Calculated properties

Compound & Case & Theory & Remark & log10(rate on TiN(100) / rate on SiO$_2$) at 250 °C & log10(rate on TiN(100) / rate on SiO$_2$) at 550 °C \\
\hline
adsorbate-free TiN(100) paired with non-crystalline SiO$_2$ bearing 4.1 OH per square nanometre & initial uptake of MoCl5 after the inhibitor pyridine (100 Pa; a full layer wherever it stays), p$_{precursor}$ = 10 Pa & transition-state theory on rev-vdW-DF2//r2SCAN+rVV10 (no better than guessing on published processes) & this method missed its lab check on sticking probabilities; first steps on ideal surfaces, not a film's selectivity; one patch of a glass that a learned potential made; the slab has a lower form; this approach missed its lab check on selectivity; uptake on SiO2 may be too low; uptake on TiN(100) may be too high & 2.0 & 2.8 \\